Computed values

fluorinated bixbyite Y<sub>2</sub>O<sub>3</sub>(111) at 9.3 F/nm², etch step *YF2 + HF(g) → *YF2-F + H (on 1 O) (HF splitting its H-F bond), r(Y–O) 2.20, 2.22, 2.28 and 2.33 Å, r(Y–F) 2.29 and 2.38 Å in the initial state, 1.94 nm² cell by rev-vdW-DF2//r2SCAN+rVV10 (remark: not checked against measurements; the surface has many forms, and lower ones may exist) -> E<sub>ads</sub> = E(surface + reactant) − E(surface) − E(reactant) -0.78 eV, E<sub>rxn</sub> (product minus isolated reactants) -1.43 eV
hydrogen-terminated germanium (111) with one Ge-H bond per top-layer atom, etch step (*Ge)GeF3 + H2O(g) → *GeH + GeF3(OH)(g) (H2O breaking the last Ge-Ge back bond; once the site has reacted with 2 HF), simulation cell of 1.25 nm² by HSE06-D3(BJ)//r2SCAN+rVV10 with a ωB97M-V cluster correction (remark: not checked against measurements) -> E<sub>ads</sub> = E(surface + reactant) − E(surface) − E(reactant) -0.30 eV
α-cristobalite SiO2(101) with 4.9 single silanols per nm², reaction O-AlEt2* + O3 → O-AlEt(CH2CH2-OOOH)* (oxidant's insertion; following O-H* + AlEt3 → O-AlEt2* + C2H6; the grafted Al is bonded to one O and one OH of the surface), 1.63 nm² cell by rev-vdW-DF2//r2SCAN+rVV10 (remark: not checked against measurements; a structure isn't fully relaxed; an electron probably moves on adsorption; its electronic state is in doubt; the surface has already gained unpaired spins) -> adsorption energy before reaction, E(adsorbed) − E(separated) -1.26 eV
β-Si3N4(0001) with 6.0 NH2 and 6.0 NH per nm², reaction N-H* + AlH3(NMe3) → N-AlH2(NMe3)* + H2 (first ligand exchange), 1.50 nm² cell by r2SCAN+rVV10 (remark: not checked against measurements) -> E(pre-reaction complex) − E(surface) − E(gas-phase reactant) -0.84 eV, overall reaction energy ΔE (isolated reactants → isolated products) -1.13 eV, reaction energy from isolated reactants to adsorbed products (before desorption) -1.18 eV, desorption energy of the gas-phase product 0.05 eV
hexagonal wurtzite ZnO(0001) surface hydroxylated with 5.6 bridge-bonded OH per nm², reaction O-SnCl3* + H2O → O-SnCl2(OH)* + HCl (co-reactant's ligand exchange; following O-H* + SnCl4 → O-SnCl3* + HCl; the grafted Sn is bonded to one O and one OH of the surface), A = 1.08 nm² per surface cell by ωB97M-V//r2SCAN+rVV10 (remark: not checked against measurements; the polar slab has an unscreened field) -> adsorption energy before reaction, E(adsorbed) − E(separated) -1.29 eV, reaction energy ΔE, separated reactants → separated products 0.64 eV, best-site reaction energy including product desorption, from separated reactants to separated products (best of the sites found) 0.28 eV, reaction energy from separated reactants to adsorbed products, before desorption 0.25 eV, desorption energy of the gaseous product 0.39 eV
GaN(0001):OH/H<sub>2</sub>O (3:1 over the surface Ga atoms), reaction O-H* + SiH3(NiPr2) → O-SiH3* + HNiPr2 (first ligand exchange), A = 1.05 nm² per surface cell by ωB97M-V//r2SCAN+rVV10 (remark: not checked against measurements; the polar slab has an unscreened field) -> adsorption energy before reaction, E(adsorbed) − E(separated) -0.61 eV, best-site reaction energy including product desorption, from separated reactants to separated products (best of the sites found) -0.75 eV
hydroxylated β-Ga2O3(010), with 5.8 terminal OH and 5.8 bridging OH per nm², reaction O-ZnCl* + H2O → O-Zn(OH)* + HCl (co-reactant's ligand exchange; following O-H* + ZnCl2 → O-ZnCl* + HCl; the grafted Zn is bonded to one O and two OH of the surface), 1.37 nm² cell by rev-vdW-DF2//r2SCAN+rVV10 (remark: not checked against measurements; the reference surface relaxed to a lower form) -> adsorption energy before reaction, E(adsorbed) − E(separated) -0.71 eV, reaction energy ΔE, separated reactants → separated products 0.92 eV, best-site reaction energy including product desorption, from separated reactants to separated products (best of the sites found) 0.70 eV, reaction energy from separated reactants to adsorbed products, before desorption 0.67 eV, desorption energy of the gaseous product 0.24 eV
bare monoclinic HfO2(001), etch step SF6(g) → 2 F (each on 2 Hf) + SF4 (on 1 O), with the surface's O-Hf formed, and Hf-O parted (SF6 breaking its S-F bond), 1.06 nm² cell by rev-vdW-DF2//r2SCAN+rVV10 (remark: not checked against measurements; the surface is metastable, as it has a lower form) -> E<sub>ads</sub> of the reactant prior to reaction (more negative = stronger binding) -0.24 eV, energy change from the separated reactants to the product -3.20 eV
Si0.5Ge0.5(100)-(2×1), with one Cl on each dimer atom, etch step (*Si)GeCl3 + H(g) → *Si• + GeHCl3(g) (H• breaking the last Ge-Si back bond, from the Ge side; once the site has reacted with 2 Cl2), at a site where one Ge atom starts bonded to Cl at 2.17, Cl at 2.17, Cl at 2.17, Si at 2.52 Å, 1.22 nm² cell by r2SCAN+rVV10 (remark: not checked against measurements; includes the strain of a crowded layer; one random arrangement of the alloy) -> E<sub>ads</sub> of the reactant prior to reaction (more negative = stronger binding) -0.08 eV, energy of the separated products relative to the separated reactants, at the most favourable site found -2.93 eV
clean AlSb(110), reaction CCl4(g) → CCl3* + Cl* (dissociative adsorption; CCl3 goes to the Sb atom and Cl to the Al atom) at two bonded surface atoms (bare Al and bare Sb), 1.61 nm² cell by rev-vdW-DF2//r2SCAN+rVV10 (remark: not checked against measurements) -> adsorption energy before reaction, E(adsorbed) − E(separated) -0.43 eV, energy change on going from the separated reactants to the product -2.38 eV
MgF<sub>2</sub>(110) facet, ligand transfer F* + Al(CH3)3 → CH3* + AlF(CH3)2, which hands CH3 to a top Mg atom (originally bonded to 5 F; already with 1 CH3 in place of as many F), surface area of 1.58 nm² per cell by RPBE//r2SCAN+rVV10 (remark: not checked against measurements) -> E<sub>ads</sub> of the reactant prior to reaction (more negative = stronger binding) 0.01 eV
hydrogen-passivated Si(100)-2×1 surface with one H bonded to each dimer Si atom, reaction Si-H* + SiH3(NMe2) → Si-SiH3* + HNMe2 (ligand exchange on a hydrogen-ended surface), in-plane supercell area of 1.18 nm² by HSE06-D3(BJ)//r2SCAN+rVV10 with a ωB97M-V cluster correction (remark: not checked against measurements) -> E(pre-reaction complex) − E(surface) − E(gas-phase reactant) -0.46 eV, overall reaction energy ΔE (isolated reactants → isolated products) 0.11 eV, reaction energy from isolated reactants to adsorbed products (before desorption) -0.19 eV, desorption energy of the gas-phase product 0.30 eV
clean α-Al<sub>2</sub>O<sub>3</sub>(0001) surface, ligand transfer O* + Hacnac → O-H* + acnac* (acnac = 4-iminopent-2-en-2-olate), which hands acnac to a top Al atom (originally bonded to 3 O), surface area of 1.37 nm² per cell by RPBE//r2SCAN+rVV10 (remark: not checked against measurements) -> E<sub>ads</sub> of the reactant prior to reaction (more negative = stronger binding) -1.15 eV, energy change from the separated reactants to the product -1.50 eV, reaction energy relative to the separated reactants, surface in its most stable configuration found -1.54 eV
clean AlN(0001)-2×2 with Al adatoms, reaction AsH3(g) → AsH2* + H* (dissociative adsorption; AsH2 goes to the Al rest atom and H to the Al adatom) at an adatom and the nearest rest atom (bare Al and bare Al), 1.00 nm² cell by RPBE//r2SCAN+rVV10 (remark: not checked against measurements) -> E(pre-reaction complex) − E(surface) − E(gas-phase reactant) -0.46 eV, reaction energy from the separated reactants to the product, at the best site found -1.24 eV
otherwise H-covered Ge(001)-2×1, reaction AsH2C(CH3)3(g) → AsHC(CH3)3* + H* (dissociative adsorption; AsHC(CH3)3 goes to the Ge atom and H to the Sn atom) at the two atoms of one dimer (bare Ge and bare Sn), 2.56 nm² cell by HSE06-D3(BJ)//r2SCAN+rVV10 with a ωB97M-V cluster correction (remark: not checked against measurements) -> adsorption energy before reaction, E(adsorbed) − E(separated) -1.40 eV, energy change on going from the separated reactants to the product -1.79 eV